r2SCAN+rVV10 gives a free-standing (011) film of 8 cation layers cut from polar orthorhombic (Pca21) Hf0.5Zr0.5O2 (polar axis c, Hf and Zr in alternate planes, with 1 × (3 O replaced by 2 N) on each face per 37 Å² cell) (remark: not checked against measurements) a mean bond length of O bound to 2 cations (at the polarization's positive face) of 2.02 Å, a mean Bader charge of O bound to 2 cations (at the polarization's positive face) of -1.32 e, a mean bond length of O bound to 3 cations (at the polarization's positive face) of 2.12 Å and a mean Bader charge of O bound to 3 cations (at the polarization's positive face) of -1.32 e.